DFT results

According to DFT (PBEsol), the (010) facet of Al5BaZn2 (space group Immm, no. 71) (11.0 Å film) has a work function Φ of 4.0 eV.

At the DFT (PBEsol) level, Ga2Rh2Sr (space group P4/nmm, no. 129) shows a minimum optical phonon frequency ω_min at the Γ point (imaginary modes negative) of 49.53 cm⁻¹.

At the HSE06 hybrid DFT level, a neutral P antisite on the Pt site (P_Pt) in BaP2Pt2 (space group I4/mmm, no. 139) (25-atom cell) shows an electronic density of states near the Fermi level (within about 0.4 eV) of 0.260 states/eV per atom.

According to r2SCAN meta-GGA, a neutral H interstitial in LiCa4B3N6 (space group Im-3m) (28-atom cell) has a maximum atomic displacement in the host lattice of 0.327 Å.

At the r2SCAN meta-GGA level, GaB4P5 (space group Imm2) shows a cell length a of 3.315 Å, a b of 16.74 Å and a lattice parameter c of 4.736 Å.

At the DFT-LDA level, the (11-20) facet of PdS2V (space group P-6m2, no. 187) (9.2 Å film) (remark: doubtful: it includes the strain energy of another functional's geometry) shows a surface energy γ of 1.4 J/m^2.

At the rev-vdW-DF2 level, Na3Ag2AuC6 (space group C2/m) shows an orientationally averaged effective hole mass (harmonic average) of 0.937 m_e.

According to HSE06 hybrid DFT, the (110) surface of ZnO (space group I4/m) (17.4 Å film) has a calculated energy band gap of 2.9 eV. Experiment gives bulk ZnO (hexagonal, P63mc) a band gap of 3.35 eV.

At the rVV10 level, an atomically thin sheet of HfSe6TaTi (space group Cm, no. 8) (2 layers) shows an energy of cleavage of 0.5 J/m^2.

According to rVV10, an atomically thin sheet of Mn2NiO8 (space group P-3, no. 147) (1 layer) has an E_vac − E_CBM of 7.3 eV.

According to r2SCAN meta-GGA, Ag3CrSe4 (space group P-43m, no. 215) has a cell length a of 6.208 Å.

According to HSE06 hybrid DFT, Na4NpO5 (space group I4/m, no. 87) (remark: doubtful) has a calculated largest eigenvalue gap in the neighborhood of the Fermi level of 4.053 eV.

At the HSE06 hybrid DFT level, a neutral Ni vacancy defect (Vac_Ni) in LaNiP2Sc (space group P63mc, no. 186) (30-atom cell) (remark: doubtful: the average over energy may be far from the value at the Fermi level itself, and can even change the other way) shows an electronic density of states near the Fermi level (within about 0.4 eV) of 0.119 states/eV per atom.

According to DFT (PBEsol), La3PdPt3Ga4 (space group Imm2) has a volume of 21 Å³ per atom.

According to r2SCAN0, a Pb substitutional on Ba (Pb_Ba) in rhombohedral BaCN2 (1 in 12) has a calculated largest eigenvalue gap in the neighborhood of the Fermi level of 4.193 eV and a calculated energy separation between the highest filled and lowest empty states of 4.193 eV.

At the r2SCAN meta-GGA level, a neutral Pd vacancy defect (Vac_Pd) (site 2 of 3) in Bi3GePd4Sr2 (space group P-4m2, no. 115) (30-atom cell) shows an electronic density of states near the Fermi level (within about 0.4 eV) of 0.501 states/eV per atom.

At the HSE06 hybrid DFT level, a neutral I vacancy in RbGeBr2I (space group P21/m) (30-atom cell) shows a calculated largest eigenvalue gap in the neighborhood of the Fermi level of 1.962 eV, a calculated energy separation between the highest filled and lowest empty states of 1.361 eV, a net spin magnetization integrated over the cell of 1 Bohr magnetons and a largest atomic spin magnetic moment of 0.361 Bohr magnetons.

At the HSE06 hybrid DFT level, the (11-20) surface of C40 TaSi2 (space group P6422) (7.9 Å film) shows an electronic density of states near the Fermi level (within about 0.2 eV) of 0.339 states/eV per atom.

According to DFT (PBEsol), Cr2Nb6Sn (space group Imm2, no. 44) has an enthalpy of formation of 0.0 eV/atom.

According to r2SCAN+D4, an As substitutional on P (As_P) (4-fold site) in Cu4LaP3 (space group P4/mmm, no. 123) (1 in 12) has a substitutional energy of 0.2 eV.

According to r2SCAN meta-GGA, BaNiSb (space group P213) has a volume of 27 Å³ per atom.

According to r2SCAN meta-GGA, a Cd substitutional on Mg (Cd_Mg) in Al4MgSr (space group P-3m1, no. 164) (1 in 9) has a cell length a of 4.642 Å, a lattice parameter c of 7.237 Å, a doped-site bond distance d_avg, averaged over the 12 nearest neighbours of 3.043 Å and a relative change in volume per atom of 0.139 %.

According to HSE06 hybrid DFT, a Sn substitutional on Si (Sn_Si) in O3SiZn (space group Ibam, no. 72) (1 in 12) (remark: doubtful: it includes the strain energy of another functional's geometry) has a substitutional energy of 5.2 eV.

According to r2SCAN+D3(BJ), a neutral In vacancy in InGa2AlAs4 (space group I-4) (40-atom cell, from the pure elements) has a formation energy E_f of 4.1 eV.

At the r2SCAN+rVV10 level, a Re substitutional on Al (Re_Al) (site 1 of 2) in Al2CaO4 (space group P21/m, no. 11) (1 in 8) (remark: doubtful: the result may have an error that comes from the set-up or the analysis) shows a largest atomic spin magnetic moment of 1.130 Bohr magnetons.

At the DFT (PBEsol) level, a neutral Fe antisite on the Al site (Fe_Al) in AlF6Fe (space group R-3, no. 148) (32-atom cell, from the pure elements) shows a formation energy E_f of 6.1 eV.

At the rev-vdW-DF2 level, Sn substituting for As (site 1 of 3) in In6NP2As3 (space group P1) (1 in 12) (remark: doubtful: it includes the strain energy of another functional's geometry) shows a substitutional energy of 1.5 eV.

At the BEEF-vdW level, a (311) slab of NiSi2 (about 15 Å thick, with Sn for the outermost Si) shows a work function Φ of 4.5 eV.

At the r2SCAN+D3(BJ) level, the (110) facet of MoSnTi (space group I4/mmm, no. 139) (4.4 Å film) shows an electronic density of states near the Fermi level (within about 0.2 eV) of 0.998 states/eV per atom.

At the DFT (PBEsol) level, a neutral Y vacancy defect (Vac_Y) (next to 3 As and 3 Te) in As3SbTe4Y8 (space group R-3m, no. 166) (32-atom cell, from the pure elements) shows a formation energy E_f of 2.7 eV.

According to r2SCAN+D3(BJ)-ATM, a neutral Al vacancy in BaSrAl4O8 (space group P-31m) (42-atom cell) has a calculated largest eigenvalue gap in the neighborhood of the Fermi level of 3.702 eV and a calculated energy separation between the highest filled and lowest empty states of 0.189 eV.

At the HSE06 hybrid DFT level, the (100) surface of BaAg2GaGe (space group P4/nmm) (9.1 Å film) shows a work function Φ of 3.5 eV.